Simulation summary

Ga₁₁Co₄Mg in P2/m; r²SCAN; absorption cross section per unit volume of a small sphere in water from 400 to 700 nm 7.7 μm²/μm³; absorption cross section per unit volume of a small sphere in water from 700 to 1350 nm 3.7 μm²/μm³
Pt₃Hf₂ in Cmcm; r²SCAN; absorption cross section per unit volume of a small sphere in water from 400 to 700 nm 12 μm²/μm³; absorption cross section per unit volume of a small sphere in water from 700 to 1350 nm 9.0 μm²/μm³
Y₆AsP₃Se₂ in C2/m; r²SCAN; absorption cross section per unit volume of a small sphere in water from 400 to 700 nm 8.7 μm²/μm³; absorption cross section per unit volume of a small sphere in water from 700 to 1350 nm 18 μm²/μm³
Au₂CuMn in P4/mmm; r²SCAN; absorption cross section per unit volume of a small sphere in water from 400 to 700 nm 26 μm²/μm³; absorption cross section per unit volume of a small sphere in water from 700 to 1350 nm 3.2 μm²/μm³